Computed values

1. C5H4ClN3O2 (Pnma): r²SCAN + SOC valence spin splitting 0.00 meV, valence spin splitting coefficient α 0.00 eV Å, conduction spin splitting 0.00 meV, conduction spin splitting coefficient α 0.00 eV Å
2. monoclinic CsRb2OsCl8 (#10): r²SCAN+rVV10 states at Fermi level with spin-orbit coupling 0.65 per eV per atom
3. monoclinic La2AlP3 (#15): r²SCAN electrons per atom (filled shells, La 5d) 1.8, electrons per atom (filled shells, La 4f) 0.2, band centre from the valence band top (filled shells, La 4f) -1.34 eV, electrons per atom (filled shells, Al 3p) 1.9, electrons per atom (filled shells, P 3p) 4.0, band centre from the valence band top (filled shells, P 3p) -2.07 eV
4. tetragonal NiPd5P (#123): r²SCAN net magnetic moment 0.00 μB/atom
5. monoclinic CoPtO4 (#14): r²SCAN+U states at the Fermi level 0.36 per eV per atom
6. monoclinic Ba2AuZn6Ga (#12): r²SCAN states at Fermi level with spin-orbit coupling 0.40 per eV per atom
7. cubic Tl2MnF6 (#225): r²SCAN+U formation energy -2.40 eV/atom
8. tetragonal CrTiMoO6 (#102): r²SCAN+U formation energy -2.53 eV/atom
9. rhombohedral RbK3Tl4Cl8 (#166): r²SCAN+rVV10 mean electron effective mass 0.51 m_e
10. tetragonal Li2HgI4 (#121): r²SCAN shifted to the HSE06 gap + SOC refractive index at 589 nm (across c) 2.21, refractive index at 589 nm (along c) 2.16
11. triclinic Ag7CuF12 (#2): r²SCAN+U volume 14.1 Å³/atom
12. rhombohedral La3Pd8Au (#160): r²SCAN resistivity times mean free path along worst axis 54.9 ×10⁻¹⁶ Ω m²